[PBE0-D3(BJ)/SMD//B3LYP-D4] acid hydrolysis of the Ga–O bond in the Ga2O3 cluster model GaCl2(H2O)-OGa(OH)2(H2O) by aqueous H3O⁺, hydrolysis in 1 M etchant with 3 extra explicit solvent waters (remark: this method missed its lab check; includes the metal's uptake of water; the metal may hold too few waters; forms with a further bridge, which can be much lower, were left out): Gibbs free energy of association of the separated reactants into the reactant complex at 25 °C = -5.9 kJ/mol, Gibbs free energy of activation for Ga–O bond cleavage at 25 °C relative to the separated reactants = 21.4 kJ/mol, G(product complex) − G(separated reactants) at 25 °C = 4.4 kJ/mol
[r²SCAN-D4/SMD//B3LYP-D4] aqueous reaction between HF and Si(OH)3-CH2Si(OH)3 (a cluster analogue of SiC or SiCO) that breaks the Si–C linkage, 3 extra explicit H2O, [etchant] = 1 M, associative pathway (remark: this method missed its lab check): Gibbs free energy of association of the separated reactants into the reactant complex at 25 °C = 9.8 kJ/mol, free energy of TS1 (Si–F formation with H transfer) relative to the isolated reactants at 25 °C = 62.8 kJ/mol, ΔG(INT) vs. separated reactants (adduct, 25 °C) = 49.3 kJ/mol, relative Gibbs energy of TS2 at 25 °C (Si-C cleavage and 3 H transfers, separated reactants = 0) = 134.1 kJ/mol, G(product complex) − G(separated reactants) at 25 °C = -95.2 kJ/mol
[PBE0-D3(BJ)/SMD//B3LYP-D4] aqueous WO2(OH)-OWO2OH + H3PO4 reaction (W–O cleavage, WO3 cluster model), explicit solvation by 4 further H2O, 1 mol dm⁻³ etchant, mechanism in which the metal first coordinates the new ligand (remark: this method missed its lab check; includes the metal's uptake of water; the metal may hold too few waters; forms with a further bridge, which can be much lower, were left out): Gibbs free energy of association of the separated reactants into the reactant complex at 25 °C = -38.7 kJ/mol, Gibbs free energy of the first intermediate (bond intact, new non-water ligand on the metal) relative to the separated reactants at 25 °C = -7.2 kJ/mol, G_rel of the 2nd TS (H transfer, 25 °C, reference: reactants at infinite separation) = -14.4 kJ/mol, Gibbs free energy of the second intermediate (bond intact, new non-water ligand on the metal) relative to the separated reactants at 25 °C = -32.0 kJ/mol, free energy of the third activated complex (H transfer) relative to the sum of the individual reactant free energies at 25 °C = -17.4 kJ/mol, ΔG of INT3 vs. separated reactants (bond intact, new ligand other than H2O on the metal, 25 °C) = -21.1 kJ/mol
[ωB97M-V/C-PCM//B3LYP-D4] aqueous-phase Si-C oxidation of Si(OH)F2-CH2SiH3 (cluster model of either SiC or SiCO) by H2SO5, stepwise oxidation mechanism, with 3 additional explicit waters, etchant as a preformed complex at 1 M (remark: this method missed its lab check): Gibbs free energy of association of the separated reactants into the reactant complex at 25 °C = 18.8 kJ/mol, ΔG(INT) vs. separated reactants (adduct, 25 °C) = 78.6 kJ/mol, G(product complex) − G(separated reactants) at 25 °C = -304.2 kJ/mol
[PBE0-D3(BJ)/SMD//B3LYP-D4] oxidative attack of H2SO5 on the Si–Si bond of Si(SiH3)3–SiH3 (a cluster representing silicon) in water, one-step oxidation mechanism, with 3 additional explicit waters, etchant as a preformed complex at 1 M (remark: this method missed its lab check): Gibbs free energy of association of the separated reactants into the reactant complex at 25 °C = 35.4 kJ/mol, G_TS − G_reactants (separated reactants) for making 2 Si-O bonds, breaking Si-Si and O-O and transferring 2 H, at 25 °C = 119.2 kJ/mol, G(product complex) − G(separated reactants) at 25 °C = -425.2 kJ/mol
[ωB97M-V/C-PCM//B3LYP-D4] hydrolytic Si–N scission mediated by aqueous NH3 in a Si(NHSiH3)(NH2)2-NHSiH3 cluster representing silicon nitride, 3 extra explicit H2O, [etchant] = 1 M, associative pathway (remark: this method missed its lab check): Gibbs free energy of association of the separated reactants into the reactant complex at 25 °C = 31.0 kJ/mol, free energy of TS1 (Si–O formation with H transfer) relative to the isolated reactants at 25 °C = 80.6 kJ/mol, free-energy difference at 25 °C (first intermediate, an adduct, minus separated reactants) = 77.1 kJ/mol, Gibbs free energy of the second intermediate (adduct) relative to the separated reactants at 25 °C = 9.6 kJ/mol, Gibbs free energy of TS3 (2 H transfers) relative to the separated reactants at 25 °C = 65.9 kJ/mol, ΔG(INT3, adduct) vs. separated reactants at 25 °C = 49.1 kJ/mol
[LC-ωPBE-D3(BJ)/SMD//B3LYP-D4] H2O2/NH3 oxidation of the Ge-H bond in the SiGe cluster model GeH(SiH3)2-H, in water, one-step oxidation mechanism, with 3 additional explicit waters, etchant as a preformed complex at 1 M (remark: this method missed its lab check): Gibbs free energy of association of the separated reactants into the reactant complex at 25 °C = 27.3 kJ/mol, G_TS − G_reactants (separated reactants) for forming Ge-O and H-O, breaking Ge-H and O-O and transferring H, at 25 °C = 173.5 kJ/mol, G(product complex) − G(separated reactants) at 25 °C = -330.3 kJ/mol
[LC-ωPBE-D3(BJ)/SMD//B3LYP-D4] B-O bond breaking in the BSG model anion [B(OH)3-OSiH3]⁻ by HF in aqueous solution, reactants plus 3 explicit H2O, etchant conc. 1 M, dissociative mechanism (remark: this method missed its lab check): Gibbs free energy of association of the separated reactants into the reactant complex at 25 °C = 2.7 kJ/mol, free energy of TS1 with respect to the isolated reactants, B-O rupture, 25 °C = 25.2 kJ/mol, Gibbs free energy of the intermediate (bond cleaved, nothing in its place) relative to the separated reactants at 25 °C = -20.5 kJ/mol, ΔG(separated reactants → transition state 2) for forming the B–F bond at 25 °C = 16.2 kJ/mol, G(product complex) − G(separated reactants) at 25 °C = -5.2 kJ/mol
[r²SCAN-D4/SMD//B3LYP-D4] Si–N bond-breaking reaction of Si(NH2)(OH)2-NHSiH3 (a cluster representing silicon nitride) with HF and H3PO4 in water, extra explicit H2O: 3, etchant: 1 mol/L, preassociated, mechanism: associative (remark: this method missed its lab check): Gibbs free energy of association of the separated reactants into the reactant complex at 25 °C = -23.9 kJ/mol, ΔG‡(TS1) vs. separated reactants (Si–O formation, 25 °C) = 2.9 kJ/mol, free-energy difference at 25 °C (first intermediate, an adduct, minus separated reactants) = -20.3 kJ/mol, G_rel of the 2nd TS (H transfer, 25 °C, reference: reactants at infinite separation) = -17.1 kJ/mol, Gibbs free energy of the second intermediate (adduct) relative to the separated reactants at 25 °C = -44.4 kJ/mol, Gibbs energy at 25 °C of the third activated complex (formation of the Si–F bond and transfer of hydrogen) taking the separated reactants as zero = -7.6 kJ/mol
[PBE0-D3(BJ)/SMD//B3LYP-D4] aqueous reaction of HF2⁻ and NH4⁺ with Si(NH2)2F-NHSiH3 (a model cluster for Si3N4) that breaks the Si–N bond, extra explicit H2O: 3, etchant: 1 mol/L, preassociated, mechanism: associative (remark: this method missed its lab check): Gibbs free energy of association of the separated reactants into the reactant complex at 25 °C = 17.8 kJ/mol, Gibbs free energy of the second intermediate (adduct) relative to the separated reactants at 25 °C = -24.2 kJ/mol, G(TS3, Si-O forming) − G(separated reactants) at 25 °C = -1.8 kJ/mol, ΔG(INT3, adduct) vs. separated reactants at 25 °C = -46.9 kJ/mol
[ωB97M-V/SMD//B3LYP-D4] the aqueous oxidation of the Si-H bond of Si-H at a corner of a ten-atom cage cut from silicon and capped with H, as on a (111) face (a cluster model of silicon) by H2SO5, 3 further explicit waters, etchant at 1 mol/L, its parts already together, one-step oxidation (remark: this method missed its lab check): Gibbs free energy of association of the separated reactants into the reactant complex at 25 °C = 25.9 kJ/mol, G(product complex) − G(separated reactants) at 25 °C = -396.0 kJ/mol
[PBE0-D3(BJ)/SMD//B3LYP-D4] aqueous reaction of water with the V2O5 model cluster VO(OH)2-OVO(OH)2 that breaks the V–O bond, pure-water hydrolysis, 3 explicit water molecules added (remark: this method missed its lab check; includes the metal's uptake of water; the metal may hold too few waters; forms with a further bridge, which can be much lower, were left out): Gibbs free energy of association of the separated reactants into the reactant complex at 25 °C = 20.8 kJ/mol, Gibbs free energy of activation for V–O bond cleavage at 25 °C relative to the separated reactants = 56.1 kJ/mol
[ωB97M-V/SMD//B3LYP-D4] F⁻ attack on a Si(OSiH3)(OH)2-OSiH3 cluster representing SiO2 with Si–O bond rupture in aqueous medium, 1 additional explicit water molecule(s), etchant 1 mol/L, associative pathway (remark: this method missed its lab check; with so few waters the separated reactants lie too high, so the etchant seems too reactive): Gibbs free energy of association of the separated reactants into the reactant complex at 25 °C = -16.9 kJ/mol, ΔG‡(TS1) vs. separated reactants (Si–F formation, 25 °C) = 2.2 kJ/mol, ΔG(INT) vs. separated reactants (adduct, 25 °C) = -16.9 kJ/mol, G_rel(TS2) at 25 °C (Si–O bond rupture, isolated reactants = 0) = 28.8 kJ/mol, G(product complex) − G(separated reactants) at 25 °C = 2.3 kJ/mol
[ωB97M-V/C-PCM//B3LYP-D4] hydrolysis of the Si–N bond in the silicon nitride cluster model Si(NH2)2(OH)-NHSiH3 by water in aqueous solution, associative mechanism, in pure water, 4 extra water molecules treated explicitly (remark: this method missed its lab check): Gibbs free energy of association of the separated reactants into the reactant complex at 25 °C = 27.1 kJ/mol, ΔG‡(TS1) vs. separated reactants (Si–O formation, 25 °C) = 71.6 kJ/mol, free-energy difference at 25 °C (first intermediate, an adduct, minus separated reactants) = 67.7 kJ/mol, relative Gibbs energy of TS2 (2 H transfers, 25 °C, separated reactants = 0) = 70.4 kJ/mol, Gibbs free energy of the second intermediate (adduct) relative to the separated reactants at 25 °C = 5.3 kJ/mol, free energy of the third activated complex (H transfer) relative to the sum of the individual reactant free energies at 25 °C = 46.7 kJ/mol
[ωB97M-V/C-PCM//B3LYP-D4] aqueous cleavage of the Si-N bond of Si(NHSiH3)2(OH)-NHSiH3 (a cluster model of silicon nitride) by H2O2 with its O-O bond intact, 3 extra explicit H2O, [etchant] = 1 M, associative pathway (remark: this method missed its lab check): Gibbs free energy of association of the separated reactants into the reactant complex at 25 °C = 26.7 kJ/mol, ΔG‡(TS1) vs. separated reactants (Si–O formation, 25 °C) = 96.5 kJ/mol, ΔG(INT) vs. separated reactants (adduct, 25 °C) = 41.0 kJ/mol, G_rel(TS2) at 25 °C (Si–N bond rupture, isolated reactants = 0) = 41.5 kJ/mol, G(product complex) − G(separated reactants) at 25 °C = 3.7 kJ/mol
[PBE0-D3(BJ)/SMD//B3LYP-D4] the aqueous cleavage of the Ti-N bond of TiF3-NH2 (a cluster model of the oxidised surface of a nitride of Ti) by HCl, 3 further explicit waters, etchant at 1 mol/L, its parts already together, a path on which the metal first binds the new group (remark: this method missed its lab check; includes the metal's uptake of water; the metal may hold too few waters): Gibbs free energy of association of the separated reactants into the reactant complex at 25 °C = -97.3 kJ/mol, free energy of TS1 (Ti–Cl formation with H transfer) relative to the isolated reactants at 25 °C = -51.1 kJ/mol, relative free energy of the pre-cleavage intermediate carrying a new non-aqua ligand on the metal (25 °C, sum of isolated reactants set to zero) = -100.2 kJ/mol, G_rel(TS2) at 25 °C (Ti–N bond rupture, isolated reactants = 0) = -38.7 kJ/mol, G(product complex) − G(separated reactants) at 25 °C = -116.2 kJ/mol
[ωB97M-V/SMD//B3LYP-D4] aqueous H3PO4/H3O⁺ scission of the Si-O bond of Si(OH)2-O within the cyclic cluster Si(OH)2O(SiH2O)3, a SiO2 model, extra explicit H2O: 3, etchant: 1 mol/L, preassociated, mechanism: associative (remark: this method missed its lab check): Gibbs free energy of association of the separated reactants into the reactant complex at 25 °C = 32.1 kJ/mol, free energy of TS1 (Si–O formation with H transfer) relative to the isolated reactants at 25 °C = 65.3 kJ/mol, free-energy difference at 25 °C (first intermediate, an adduct, minus separated reactants) = 48.5 kJ/mol, Gibbs free energy of the second intermediate (adduct) relative to the separated reactants at 25 °C = 62.0 kJ/mol, TS3 free energy relative to infinitely separated reactants (Si–O scission with 2 H transfers, T = 25 °C) = 70.0 kJ/mol, G(product complex) − G(separated reactants) at 25 °C = 40.8 kJ/mol
[ωB97M-V/SMD//B3LYP-D4] aqueous-phase Si–N bond breaking by HF in silicon nitride modeled by the SiF3-NHSiH3 cluster, no additional explicit waters, 1 M etchant, associative pathway (remark: this method missed its lab check): Gibbs free energy of association of the separated reactants into the reactant complex at 25 °C = 23.1 kJ/mol, free energy of TS1 (Si–F formation with H transfer) relative to the isolated reactants at 25 °C = 82.3 kJ/mol, ΔG(INT) vs. separated reactants (adduct, 25 °C) = -51.7 kJ/mol, G(product complex) − G(separated reactants) at 25 °C = -14.8 kJ/mol
[r²SCAN-D4/SMD//B3LYP-D4] aqueous scission of the silicon–oxygen bond in SiF3-OSi(OH)3 (a molecular model for SiO2) by H3PO4 in the presence of H3O⁺, extra explicit H2O: 3, etchant: 1 mol/L, preassociated, mechanism: associative (remark: this method missed its lab check): Gibbs free energy of association of the separated reactants into the reactant complex at 25 °C = 25.2 kJ/mol, free-energy difference at 25 °C (first intermediate, an adduct, minus separated reactants) = 22.9 kJ/mol, ΔG(separated reactants → transition state 2) for forming the Si–O bond at 25 °C = 43.5 kJ/mol, ΔG(INT3, adduct) vs. separated reactants at 25 °C = 50.5 kJ/mol, ΔG_TS4 relative to the sum of the isolated reactants (Si-O scission, T = 25 °C) = 55.6 kJ/mol
[LC-ωPBE-D3(BJ)/SMD//B3LYP-D4] aqueous-phase oxidation by peroxyacetic acid of the Si-Si bond in silicon modeled as a Si(OH)3-SiH2F cluster, 3 extra explicit H2O, [etchant] = 1 M, multistep oxidation pathway (remark: this method missed its lab check): Gibbs free energy of association of the separated reactants into the reactant complex at 25 °C = 17.9 kJ/mol, G(intermediate) − G(separated reactants) with the bond still intact at 25 °C = 30.7 kJ/mol, relative Gibbs energy of TS2 at 25 °C (forming Si–O, breaking Si–Si and O–O, separated reactants = 0) = 71.9 kJ/mol, G(product complex) − G(separated reactants) at 25 °C = -555.5 kJ/mol
[PBE0-D3(BJ)/SMD//B3LYP-D4] aqueous oxidation of the Si-Sb bond of SiF3-SbH2 (a cluster model of antimony-doped silicon) by HO2⁻, 3 extra explicit H2O, [etchant] = 1 M, multistep oxidation pathway (remark: this method missed its lab check): Gibbs free energy of association of the separated reactants into the reactant complex at 25 °C = 23.5 kJ/mol, ΔG(INT) vs. separated reactants (adduct, 25 °C) = -46.9 kJ/mol, TS2 free energy at 25 °C referenced to infinitely separated reactants (Sb-O bond making, Si-Sb and O-O bond breaking, H transfer) = -31.7 kJ/mol, G(product complex) − G(separated reactants) at 25 °C = -460.6 kJ/mol
[r²SCAN-D4/SMD//B3LYP-D4] aqueous Ga(OH)2(H2O)-PH2 + H3PO4 reaction (Ga–P cleavage, GaP cluster model), explicit solvation by 6 further H2O, 1 mol dm⁻³ etchant, mechanism in which the metal first coordinates the new ligand (remark: this method missed its lab check; includes the metal's uptake of water; the metal may hold too few waters): Gibbs free energy of association of the separated reactants into the reactant complex at 25 °C = -30.8 kJ/mol, ΔG‡(TS1) vs. separated reactants (Ga–O formation, 25 °C) = -0.8 kJ/mol, Gibbs free energy of the first intermediate (bond intact, new non-water ligand on the metal) relative to the separated reactants at 25 °C = -43.2 kJ/mol, G_rel of the 2nd TS (H transfer, 25 °C, reference: reactants at infinite separation) = 9.4 kJ/mol, Gibbs free energy of the second intermediate (bond intact, new non-water ligand on the metal) relative to the separated reactants at 25 °C = -30.7 kJ/mol, G(product complex) − G(separated reactants) at 25 °C = -47.1 kJ/mol
[PBE0-D3(BJ)/SMD//B3LYP-D4] rupture of the silicon–oxygen bond of the low-k organosilicate model compound Si(CH3)(OH)2-OSiH3 by H3PO4 in an aqueous medium, 4 extra explicit H2O, [etchant] = 1 M, associative pathway (remark: this method missed its lab check): Gibbs free energy of association of the separated reactants into the reactant complex at 25 °C = 12.6 kJ/mol, ΔG‡(TS1) vs. separated reactants (Si–O formation, 25 °C) = 72.0 kJ/mol, ΔG(INT) vs. separated reactants (adduct, 25 °C) = 66.4 kJ/mol, ΔG(separated reactants → TS2) for Si–O bond cleavage with transfer of hydrogen at 25 °C = 71.5 kJ/mol, G(product complex) − G(separated reactants) at 25 °C = 15.5 kJ/mol
[ωB97M-V/C-PCM//B3LYP-D4] Si-Br cleavage in Si(SiH3)3-Br by F⁻ (halogen-etched Si cluster model, aqueous), 2 extra explicit H2O, [etchant] = 1 M, associative pathway (remark: this method missed its lab check): Gibbs free energy of association of the separated reactants into the reactant complex at 25 °C = 29.2 kJ/mol, ΔG(INT) vs. separated reactants (adduct, 25 °C) = -64.8 kJ/mol, G(product complex) − G(separated reactants) at 25 °C = -70.5 kJ/mol
[ωB97M-V/C-PCM//B3LYP-D4] hydrolysis of the Ge-Ge bond in Ge(GeH3)(OH)2-GeH3 (a cluster model of germanium) in aqueous solution, microsolvated by 2 additional waters, in pure water, direct adduct-free channel (remark: this method missed its lab check): Gibbs free energy of association of the separated reactants into the reactant complex at 25 °C = 16.8 kJ/mol, free-energy barrier from the infinitely separated reactants to the first TS at 25 °C (Ge–O bond formation, Ge–Ge bond rupture and H transfer) = 149.4 kJ/mol, free energy at 25 °C of the bond-cleaved intermediate with a new group on the centre, relative to the isolated reactants = 141.3 kJ/mol, G(product complex) − G(separated reactants) at 25 °C = 12.6 kJ/mol
[DLPNO-CCSD(T)/CBS//B3LYP-D4 plus ωB97M-V/SMD solvation] aqueous-phase oxidation of In(OH)2(H2O)-PH2 (a model cluster for InP) with H2O2 at the In-P bond, cluster-continuum, 1 added explicit waters, etchant at 1 M, stepwise oxidative path (remark: this method missed its lab check; includes the metal's uptake of water; the metal may hold too few waters): Gibbs free energy of association of the separated reactants into the reactant complex at 25 °C = 4.4 kJ/mol, Gibbs energy of the first transition state relative to the separated reactants (P-O forms, O-O breaks and H transfer, 25 °C) = 99.5 kJ/mol, first-intermediate Gibbs energy relative to separated reactants, bond unbroken and no new group apart from water on the metal after oxidant splitting at 25 °C = -315.4 kJ/mol, ΔG(separated reactants → transition state 2) for forming the In–O bond at 25 °C = -307.5 kJ/mol, Gibbs energy of the second intermediate relative to the separated reactants (with the bond whole and a new group other than water on the metal after the oxidant has split, 25 °C) = -316.5 kJ/mol, Gibbs energy of the third intermediate relative to the separated reactants (with the bond whole and a new group other than water on the metal after the oxidant has split, 25 °C) = -293.1 kJ/mol
[ωB97M-V/C-PCM//B3LYP-D4] aqueous cleavage of the Ge-Ge bond of GeH3-GeH3 (a cluster model of germanium) by HF2⁻ with NH4⁺, with 3 extra waters treated explicitly, 1 mol L⁻¹ preassembled etchant, direct pathway involving no adduct (remark: this method missed its lab check): Gibbs free energy of association of the separated reactants into the reactant complex at 25 °C = 43.0 kJ/mol, relative free energy of the transition state with respect to the separated reactants, Ge-F forms, Ge-Ge breaks and H transfers, 25 °C = 155.1 kJ/mol, G(product complex) − G(separated reactants) at 25 °C = 35.4 kJ/mol
[r²SCAN-D4/SMD//B3LYP-D4] the aqueous cleavage of the Si-Si bond of Si(OH)3-Si(SiH3)(GeH3)2 (a cluster model of SiGe) by water, 3 further explicit waters, in pure water, associative path (remark: this method missed its lab check): Gibbs free energy of association of the separated reactants into the reactant complex at 25 °C = -0.1 kJ/mol, ΔG‡(TS1) vs. separated reactants (Si–O formation, 25 °C) = 55.7 kJ/mol, free-energy difference at 25 °C (first intermediate, an adduct, minus separated reactants) = 46.4 kJ/mol, Gibbs energy ΔG of the second TS (silicon–silicon bond cleavage and hydrogen transfer) relative to the separate reactants at 25 °C = 71.0 kJ/mol, second-intermediate free energy referenced to the free reactants (bond broken, entering group bonded to the centre, 25 °C) = 34.8 kJ/mol, G(product complex) − G(separated reactants) at 25 °C = -82.7 kJ/mol
[LC-ωPBE-D3(BJ)/SMD//B3LYP-D4] aqueous Si(OH)F2-OSiH3 + H3PO4 reaction (Si–O cleavage, SiO2 cluster model), 4 extra explicit H2O, [etchant] = 1 M, associative pathway (remark: this method missed its lab check): Gibbs free energy of association of the separated reactants into the reactant complex at 25 °C = 12.1 kJ/mol, ΔG‡(TS1) vs. separated reactants (Si–O formation, 25 °C) = 32.5 kJ/mol, free-energy difference at 25 °C (first intermediate, an adduct, minus separated reactants) = 12.2 kJ/mol, Gibbs free energy of the second intermediate (adduct) relative to the separated reactants at 25 °C = 35.3 kJ/mol, Gibbs free energy of TS3 (Si-O bond cleavage) relative to the separated reactants at 25 °C = 50.7 kJ/mol, G(product complex) − G(separated reactants) at 25 °C = 33.1 kJ/mol
[ωB97M-V/C-PCM//B3LYP-D4] acid hydrolysis of the Al–P bond in the AlP cluster model Al(OH)2(H2O)-PH2 by aqueous H3O⁺, hydrolysis in 1 M etchant with 3 extra explicit solvent waters (remark: this method missed its lab check; includes the metal's uptake of water; the metal may hold too few waters): Gibbs free energy of association of the separated reactants into the reactant complex at 25 °C = -15.1 kJ/mol, ΔG‡(TS1) vs. separated reactants, 2 H transfers, 25 °C = 24.0 kJ/mol, Gibbs energy of the reaction intermediate referenced to the infinitely separated reactants (bond still intact, nothing newly coordinated to the metal except water, 25 °C) = -71.7 kJ/mol, G(product complex) − G(separated reactants) at 25 °C = -92.7 kJ/mol
[PBE0-D3(BJ)/SMD//B3LYP-D4] reaction of the silicon oxynitride model cluster Si(NH2)2(OH)-OSiH3 with aqueous H2F3⁻ to break the Si–O bond, 3 extra explicit H2O, [etchant] = 1 M, associative pathway (remark: this method missed its lab check): Gibbs free energy of association of the separated reactants into the reactant complex at 25 °C = -1.1 kJ/mol, ΔG‡(TS1) vs. separated reactants (Si–F formation, 25 °C) = 31.4 kJ/mol, free-energy difference at 25 °C (first intermediate, an adduct, minus separated reactants) = -36.5 kJ/mol, G_rel of the 2nd TS (H transfer, 25 °C, reference: reactants at infinite separation) = -11.3 kJ/mol, Gibbs free energy of the second intermediate (adduct) relative to the separated reactants at 25 °C = -32.4 kJ/mol, G(TS3, Si-F forming) − G(separated reactants) at 25 °C = -6.9 kJ/mol
[LC-ωPBE-D3(BJ)/SMD//B3LYP-D4] wet-etch reaction in which aqueous OH⁻ breaks the Si-Si bond of silicon modeled as a Si(OH)3-SiH2SiH3 cluster, 3 extra explicit H2O, [etchant] = 1 M, associative pathway (remark: this method missed its lab check): Gibbs free energy of association of the separated reactants into the reactant complex at 25 °C = -10.5 kJ/mol, ΔG‡(TS1) vs. separated reactants (Si–O formation, 25 °C) = 39.1 kJ/mol, free-energy difference at 25 °C (first intermediate, an adduct, minus separated reactants) = 10.7 kJ/mol, Gibbs free energy of TS2 (Si–Si bond cleavage) relative to the separated reactants at 25 °C = 30.5 kJ/mol, second-intermediate free energy referenced to the free reactants (bond broken, entering group bonded to the centre, 25 °C) = -8.0 kJ/mol, free energy of the third activated complex (H transfer) relative to the sum of the individual reactant free energies at 25 °C = -3.2 kJ/mol